Computed values

PBEsol gives the (110) surface of Nb2VCN2 (I4/mmm) (6.5 Å film) a calculated VBM–CBM gap of 0.00 eV. PET-OMAD-S (machine-learned potential) predicts that a sheet of Zr2SnPtSe8 (remark: doubtful: the cell and its end members may not have kept one structure) has a mixing energy relative to isostructural ZrSnSe4 and ZrPtSe4 sheets of 5.915 meV per atom. B3LYP gives O6 Si2 Ti1 (C222) a calculated VBM–CBM gap of 6.18 eV. LDA gives a (001)-oriented slab of Co (~10 Å thick, outermost Co replaced by Pt) an E_vac − EF of 5.93 eV. LDA predicts that the 2H delafossite CuGaO2(10-10) surface (10.2 Å thick film) has a surface formation energy of 0.97 J m-2. PBE gives ordered IrGe0.5Si0.5 (Pmm2) an atomic volume of 14.5 A^3/atom. PBE+D3(BJ) predicts that In substituting for Li (In(Li)) in Hg1 Li1 Na1 (P-6m2) (substituted fraction x = 1/12) has a density of states within about 0.4 eV of the Fermi energy of 0.443 states/eV per atom. r2SCAN predicts that a neutral vacant C site (Vac(C)) in β-K2CO3 (periodic cell with 36 atoms) has a calculated width of the largest electronic gap close to EF of 3.230 eV and a calculated gap between the highest occupied and lowest unoccupied levels of 3.230 eV. r2SCAN predicts that ordered Mg0.75Cd0.25O (P-43m) has a conduction-band effective mass of 0.31 m_0. PBEsol gives the Ag1 Al3 Cu2(1 0 0) surface (C2) (4.5 Å thick film) an E_vac − EF of 4.53 eV. PBE predicts that a neutral vacant F site (Vac(F)) in ReO3-type AlF3 (periodic cell with 32 atoms) has a net spin magnetisation per cell of 1 Bohr magnetons and a maximum local spin moment of 0.040 Bohr magnetons. PBEsol predicts that a neutral Cu vacancy in AgCuAl (P3m1) (27-atom cell) has a mean outward relaxation of the nearest neighbours around the defect of 0.004 Å and a largest displacement of a host atom of 0.116 Å. PBEsol predicts that Au1 In2 Sn2 (C2) has a density of states within about 0.4 eV of the Fermi energy of 0.410 states/eV per atom. PET-MAD-S 1.6 (machine-learned potential) gives NaScAg2AsP (P321) an atomic volume of 19.0 A^3/atom. r2SCAN+rVV10 predicts that ordered Hf0.5Ti0.5Si2 (Amm2) (remark: doubtful: it includes the strain energy of another functional's geometry) has a formation energy of -0.57 eV/atom. r2SCAN+D3(BJ) gives Cd1 Mo1 O6 Te1 (P-42_1m) (remark: doubtful) a mh* (harmonic average over directions) of 2.283 m_0. AM05 predicts that Al1 Bi1 O6 Sc2 (R-3) has a formation energy of -2.70 eV/atom. PBEsol gives Re1 S2 Ta1 Te2 (Imm2) an atomic volume of 22.2 A^3/atom. r2SCAN gives O substituting for N (O(N)) (site 2 of 6) in Al2 Ga1 In3 N6 (P1) (substituted fraction x = 1/12) a ΔE_sub of -1.86 eV. PET-OMat-S (machine-learned potential) gives the As2 In3 P1(11-20) surface (P3m1) (6.5 Å thick film) a surface formation energy of 0.51 J m-2. PET-OMat-S (machine-learned potential) gives Na substituting for Ba (Na(Ba)) in Ba2 Hf1 O6 Zr1 (P4/mmm) (substituted fraction x = 1/6) a ΔE_sub of 4.15 eV. PBE gives PtPd2Hg (C2/m) a density of states within about 0.2 eV of the Fermi energy of 0.957 states/eV per atom and an average vF of 3.060 10⁵ m/s. PBE predicts that the (010) surface of Ba2LaTaO6 (C2/m) (6.1 Å film) has a CBM depth below vacuum of 2.39 eV. LDA predicts that a free-standing 2D crystal of ordered MoS1.5Se0.5 (P2/m) (layer number N = 1) has a conduction-band effective mass of 0.53 m_0.